formula & symmetry & case & functional & remark & result \\
\hline
Zr2S3 & R-3 & (11-20) facet, 12.3 Å film & r2SCAN+SOC & - & DOS within ~0.2 eV of E_F 0.365 states/eV per atom \\
MgBa2S2I2 & I4/mmm & (100) facet, 7.4 Å film & vdW-DF3-opt1 & - & E_vac − E_CBM 2.73 eV \\
Pt8Sc2As & P4/mmm & germanium-on-arsenic substitution (Ge_As), 1 in 4 & SevenNet-l3i5 (machine-learned potential) & - & substitution energy -0.44 eV \\
Ag3RhLa4 & Pmm2 & - & DFT-PBEsol & - & volume 26.2 Å³/atom \\
Ti3Te & Pm-3m & (111) facet, 14.1 Å film & mBEEF & doubtful: it includes the strain energy of another functional's geometry & specific surface energy 1.28 J/m2 \\
Pd7Nb & I4/mmm & (100) facet, 5.9 Å film & DFT-HSE06 & - & electron work function 4.71 eV \\
Ti2MgCaO6 & Pmn2_1 & - & DFT (LDA) & doubtful: it includes the strain energy of another functional's geometry & formation energy -3.37 eV atom⁻¹ \\
ordered Cs1.5Na0.5S & P-4m2 & - & PET-MAD-S 1.6 (machine-learned potential) & - & volume 40.8 Å³/atom \\